Computed values

## HgK4P2 (R-3m, No. 166), (11-20) facet, 8.4 Å film
WC results
conduction band minimum below the vacuum level: 1.65 eV

## Pd5SnTe2 (I4/mmm, No. 139), freestanding sheet, 1 layer
TASK results
remark: doubtful
vacuum work function: 4.29 eV

## AlHfRh (Pnma, No. 62), zinc incorporated on the aluminum sublattice (Zn_Al), 1 in 8
optPBE-vdW results
remark: doubtful: it includes the strain energy of another functional's geometry
ΔE_sub: 0.69 eV

## HfTa2Al2 (P4/mbm), (100) surface, 10.7 Å film
HISS results
remark: doubtful: it includes the strain energy of another functional's geometry
surface energy: 2.88 J m⁻²

## ClIPb (P4/nmm, No. 129)
PET-MAD-S 1.6 (machine-learned potential) results
formation energy from the elements: -1.13 eV/atom

## Al3As4In (I2_12_12_1, No. 24), neutral arsenic-on-indium antisite (As_In), 32-atom cell
r²SCAN results
average nearest-neighbor outward relaxation at the defect site: 0.007 angstrom
max. displacement of host atoms: 0.025 angstrom

## Ag3PSe4 (Pmn2_1, No. 31)
optPBE-vdW results
calculated widest band gap in the vicinity of the Fermi level: 0.449 eV
calculated electronic gap between occupied and empty levels: 0.449 eV

## BNbV (I4/mmm, No. 139)
rVV10+SOC results
frequency of the lowest Γ-point optical mode (negative values denote imaginary frequencies): 183.8 cm^-1

## ScCo (Pm-3m), (110) surface, 13.0 Å film
r2SCAN+rVV10 results
vacuum work function: 4.17 eV

## titanium diselenide (C2/m, No. 12)
rVV10 results
DOS near E_F (about ±0.4 eV): 0.377 states/eV per atom

## AsK2Pb2Sb (P3m1, No. 156)
HSE results
calculated widest band gap in the vicinity of the Fermi level: 0.596 eV
calculated electronic gap between occupied and empty levels: 0.596 eV

## Co3Ir3W2 (P-6m2, No. 187)
PBEsol+DMFT results
largest long-lived d-shell local moment in the paramagnetic state: 0.322 μ_B
largest instantaneous d-shell moment m_inst: 1.492 μ_B